## SnMn2S4 (space group Cmmm, #65), for T = 300 K
r2SCAN results
force from third-order IFCs as % of that from second-order IFCs at classical thermal displacements: 20
percentage share of four-phonon interactions in the scattering of heat-conducting phonons: 8
Wigner coherence term as a percentage of total κL: 9

## Al3ScN4 (space group Cm, #8)
HSE06 results
clamped-ion dielectric permittivity ε(∞): 4.63
refractive index n: 2.15
birefringence: 0.049
sub-gap reflectivity R: 0.134
optical polarizability: 11.9 Å³ per formula unit

## ZnHgS2 (space group Pmn21, #31)
r2SCAN results
remark: signs depend on the cell's orientation
piezoelectric stress coefficient e15: 0.29 C/m²
piezoelectric stress coefficient e24: 0.26 C/m²
piezoelectric stress coefficient e31: 0.30 C/m²
piezoelectric stress coefficient e32: 0.24 C/m²
piezoelectric stress coefficient e33: -0.47 C/m²

## cotunnite-type thorium disulphide, n-type carriers
r2SCAN + SOC results
S at carrier concentration 1e+18 cm⁻³ and T = 600 K: -552 μV/K
S at carrier concentration 1e+19 cm⁻³ and T = 600 K: -355 μV/K
S at carrier concentration 1e+20 cm⁻³ and T = 600 K: -169 μV/K
S at carrier concentration 1e+21 cm⁻³ and T = 600 K: -45 μV/K